Calculated properties

With HISS+SOC, we obtain for the BiNbO4(010) surface (C2/c, no. 15) (5.6 Å thick film) (remark: doubtful: it includes the strain energy of another functional's geometry) a surface energy of 0.78 J m-2.
Calculations on an isolated sheet of Ga2SeS (R3m, no. 160) (1-layer-thick film) with r²SCAN+D3(BJ) (remark: doubtful) yield an ionization energy of 6.16 eV.
With r²SCAN, we obtain for neutral V_Al in ZnAl (P4/nmm, no. 129) (zinc-rich, 32 atoms/cell) a defect formation energy of 0.64 eV.
Calculations on neutral Pd_i in Pd3Sb2 (Ibam, no. 72) (supercell size: 30 atoms) with HSE yield a mean density of states in a window of roughly ±0.4 eV centred on E_F of 0.321 states/eV per atom.
With PET-OMAD-S (machine-learned potential), we obtain for Ru3Pd3Al2Ga4 (C2/m) a transverse elastic wave velocity in the polycrystal of 2.831 km/s and a Debye temperature from elastic constants of 394.3 K.
With MACE-MPA-0 (machine-learned potential), we obtain for the MgSn5(10-10) surface (P-62m, no. 189) (4.9 Å thick film) a surface energy of 0.31 J m-2.
Calculations on a thin film exposing the (0001) face of Zr3In (about 10 Å thick, with aluminum in place of the outermost indium) with r²SCAN yield a calculated bandgap energy of 0.00 eV.
Measurements on SrFe4Cu3O12 (Im-3) find a = 7.349 Å (cubic AA'3B4O12-type perovskite). With r²SCAN, we obtain for quadruple perovskite SrFe4Cu3O12 (remark: doubtful) a lattice parameter a of 7.280 Å.
Calculations on neutral V_Ti (4-fold site) in Ti6GeSi2 (P31m, no. 157) (relative to the pure elements, supercell of 54 atoms) with DFT-LDA (remark: doubtful: it includes the strain energy of another functional's geometry) yield a defect formation energy of 2.87 eV.
Calculations on Ba2LaTaO6 (C2/m, no. 12) with HSE yield a lattice parameter a of 10.51 Å, a length of lattice vector b of 6.083 Å, a c of 6.147 Å, a crystal density of 7.136 g/cm^3, an average nearest-neighbor distance of 2.175 Å and a conventional-cell β of 125.1 degrees.
Calculations on Mg_In in Sr3Ag9In2 (C2/m, no. 12) (substitution level 1/4) with HSE (remark: doubtful: it includes the strain energy of another functional's geometry) yield an energy of substitution of 0.08 eV.
Calculations on Mn3Pt2Ni5 (Pmmm) with MACE-MPA-0 (machine-learned potential) (remark: doubtful: it relaxed to a cell whose proportions differ from the given one's by over 8%) yield an isotropic shear modulus μ (Hill approximation) of 69.70 GPa, a Hill Young's modulus E_H of 182.4 GPa, a Poisson's ratio from the Hill-averaged bulk and shear moduli of 0.309, a polycrystalline P-wave velocity of 4.776 km/s, a transverse elastic wave velocity in the polycrystal of 2.512 km/s and a Debye temperature from elastic constants of 357.9 K.